Computed values

Calculations on the Sr_Mg defect in rutile magnesium fluoride with DD-RSH-CAM (remark: this charge state isn't settled) yield a d_NN(Sr–F) at q = +1 of 2.20 Å, an off-center displacement of Sr (charge state +1) of 0.44 Å, a d_NN(Sr–F) at q = 0 of 2.27 Å and an off-center displacement of Sr (charge state 0) of 0.01 Å.